Simulation summary

interstitial C at the Σ9 (221)[1-10] symmetric tilt grain boundary in fluorite CoSi2 (A = 1.27 nm² per solute) was studied in RPBE (remark: not checked against measurements), where its Δ(2γ_int) per solute atom in the Rice-Wang model, solute in the as-cleaved position (negative = embrittling) equals 0.25 eV.
the reaction cyclo[CH(SiH2)CHCHCHCH]* → cyclo[CH(SiH)CHCHCHCH]* + H* on Si-terminated hexagonal MoSi2(10-11) was studied in rev-vdW-DF2, where its Si-H bond length in the transition state (breaking bond) equals 2.12 Å, its imaginary frequency of the transition state (magnitude, rigid slab) equals 472 cm^-1, its net Bader charge of the adsorbate at the transition state equals -1.25 e and its zero-point energy contribution to the forward activation barrier equals -0.05 eV.
Within DD-PBE0 on HSE06 geometries, a complex of an oxygen interstitial and a substitutional zinc atom in diamond cubic elemental silicon (space group Fd$\bar{3}$m) (charge -1, spin 1/2, about Cs symmetry, nucleus: Si with 4 Si at 2.35 to 2.36 Å, 7.27 Å from the atom with the most spin) is found to have a Voronoi spin population of the atom of 0.035 electrons.
Within r²SCAN+rVV10, bis(cyclopentadienyl)cobalt adsorbed on a full inhibitor layer of (dimethylamino)trimethylsilane (bound by SiMe3(NMe2) + H* → SiC3H9* + C2H7N; 2.8 per nm²) on a-SiO$_2$ with an OH site density of 4.1 sites/nm² (simulation cell cross-section 1.45 nm²) (remark: one patch of a glass that a learned potential made; the slab has a lower form) is found to have a min. d(H···H) between adsorbate and inhibitor of 2.19 Å, a height of the precursor's Co relative to the undisturbed layer's topmost non-H atom of 1.5 Å and a net Bader charge of the adsorbed molecule of 0.01 e.